{"formula": "near-interfacial V_O in an amorphous La2O3/HfO2 bilayer, both layers amorphous", "case": "a-HfO2 side, 2.3 Å from interface 1, site with 3 Hf nearest neighbors", "xc": "HSE06", "remark": "one site in one model; shallow levels aren't counted; a lower structure may be missing", "stable charge state at the a-La2O3 VBM [e]": 2, "most stable charge state when EF lies at the CBM of a-La2O3 [e]": 0.00}